First-principles data

| formula | space group | system | theory | interatomic distance of the most elongated In-As neighbor pair at 33% strain in tension [Å] | interatomic distance of the most elongated In-As neighbor pair at 36% strain in tension [Å] | interatomic distance of the most elongated In-As neighbor pair at 39% strain in tension [Å] | interatomic distance of the most elongated In-As neighbor pair at 42% strain in tension [Å] | interatomic distance of the most elongated In-As neighbor pair at 45% strain in tension [Å] |
|---|---|---|---|---|---|---|---|---|
| InAs (indium arsenide) | F-43m, no. 216 | strained along the (100) plane normal, no lateral cell relaxation | r2SCAN meta-GGA | 2.965 | 2.997 | 3.029 | 3.061 | 3.094 |